When rock-salt hafnium carbide (Fm-3m, #225) is calculated with DFT-r2SCAN, the rms displacement along one axis at 298 K (Hf) is 0.046 Å and the rms displacement along one axis at 298 K (C) is 0.058 Å.

We ran DFT-r2SCAN on AuY (Cmcm, #63) and found that its rms displacement along one axis at 298 K (Y) is 0.093 Å and its rms displacement along one axis at 298 K (Au) is 0.097 Å.

We ran r²SCAN+rVV10 on BaGaSb (P3m1, #156) and found that its rms displacement along one axis at 298 K (Ba) is 0.110 Å, its rms displacement along one axis at 298 K (Ga) is 0.110 Å and its rms displacement along one axis at 298 K (Sb) is 0.106 Å.

When Ge$_2$La$_6$MnS$_{14}$ (P3, #143) is calculated with DFT-r2SCAN, the rms displacement along one axis at 298 K (La) is 0.088 Å, the rms displacement along one axis at 298 K (Mn) is 0.109 Å, the rms displacement along one axis at 298 K (Ge) is 0.086 Å and the rms displacement along one axis at 298 K (S) is 0.095 Å.

When Cs2LiTlCl6 (Fm-3m) is calculated with r²SCAN+rVV10, the rms displacement along one axis at 298 K (Cs) is 0.150 Å, the rms displacement along one axis at 298 K (Li) is 0.196 Å, the rms displacement along one axis at 298 K (Tl) is 0.110 Å and the rms displacement along one axis at 298 K (Cl) is 0.154 Å.

We ran DFT-r2SCAN on Gd4Hf3O12 (P-1) and found that its rms displacement along one axis at 298 K (Gd) is 0.062 Å, its rms displacement along one axis at 298 K (Hf) is 0.058 Å and its rms displacement along one axis at 298 K (O) is 0.076 Å.

We ran DFT-r2SCAN on KNaO$_3$Ti (C2/c, #15) and found that its rms displacement along one axis at 298 K (K) is 0.132 Å, its rms displacement along one axis at 298 K (Na) is 0.103 Å, its rms displacement along one axis at 298 K (Ti) is 0.080 Å and its rms displacement along one axis at 298 K (O) is 0.106 Å.

When V4Zn5 (I4/mmm) is calculated with DFT-r2SCAN, the rms displacement along one axis at 298 K (V) is 0.073 Å and the rms displacement along one axis at 298 K (Zn) is 0.089 Å.

When Co$_3$GeU$_2$ (P6$_3$/mmc, #194) is calculated with DFT-r2SCAN, the rms displacement along one axis at 298 K (U) is 0.070 Å, the rms displacement along one axis at 298 K (Co) is 0.075 Å and the rms displacement along one axis at 298 K (Ge) is 0.066 Å.

We ran DFT-r2SCAN on Cu$_3$S$_2$Se$_2$V (Cmm2, #35) and found that its rms displacement along one axis at 298 K (Cu) is 0.113 Å, its rms displacement along one axis at 298 K (V) is 0.080 Å, its rms displacement along one axis at 298 K (Se) is 0.098 Å and its rms displacement along one axis at 298 K (S) is 0.097 Å.

When LuPt$_2$Si$_2$ (P4/nmm, #129) is calculated with DFT-r2SCAN, the rms displacement along one axis at 298 K (Lu) is 0.084 Å, the rms displacement along one axis at 298 K (Pt) is 0.080 Å and the rms displacement along one axis at 298 K (Si) is 0.079 Å.

When GdS$_2$Tl (R-3m, #166) is calculated with r²SCAN+rVV10, the rms displacement along one axis at 298 K (Tl) is 0.152 Å, the rms displacement along one axis at 298 K (Gd) is 0.091 Å and the rms displacement along one axis at 298 K (S) is 0.098 Å.

We ran DFT-r2SCAN on Zr8C4O (P-4m2) and found that its rms displacement along one axis at 298 K (Zr) is 0.062 Å, its rms displacement along one axis at 298 K (C) is 0.066 Å and its rms displacement along one axis at 298 K (O) is 0.074 Å.

When Al$_2$GeLa$_6$S$_{14}$ (P3, #143) is calculated with DFT-r2SCAN, the rms displacement along one axis at 298 K (La) is 0.092 Å, the rms displacement along one axis at 298 K (Al) is 0.094 Å, the rms displacement along one axis at 298 K (Ge) is 0.088 Å and the rms displacement along one axis at 298 K (S) is 0.096 Å.

When wurtzite indium phosphide (P6$_3$mc, #186) is calculated with r²SCAN+rVV10, the rms displacement along one axis at 298 K (In) is 0.101 Å and the rms displacement along one axis at 298 K (P) is 0.095 Å.

We ran DFT-r2SCAN on marcasite chromium diantimonide and found that its rms displacement along one axis at 298 K (Cr) is 0.082 Å and its rms displacement along one axis at 298 K (Sb) is 0.087 Å.